## CrRh3 (Pm-3m)
r2SCAN meta-GGA results
remark: metallic, and in good metals electrons carry most of the heat
bulk-to-shear modulus ratio: 1.70
longitudinal sound velocity v_L: 6.25 km/s
speed of sound (transverse waves): 3.59 km/s
mean acoustic wave velocity: 3.99 km/s
Debye temperature (Θ_D): 498 K
minimum lattice contribution to the thermal conductivity: 1.3 W m-1 K-1

## La1 O12 Sb5 (R-3m)
r2SCAN meta-GGA results
CBM effective mass: 1.50 m₀

## Ga2 Pd3 Sr2 (C2/m)
r2SCAN meta-GGA results
ρ × λ (worst axis): 37.8 ×10⁻¹⁶ Ω m²

## C19H15NO3S (P-1)
r²SCAN+rVV10 results
average Bader charge of C: 0.19 e
average Bader charge of H: 0.08 e
average Bader charge of O: -1.19 e
average Bader charge of N: -1.35 e
average Bader charge of S: 0.10 e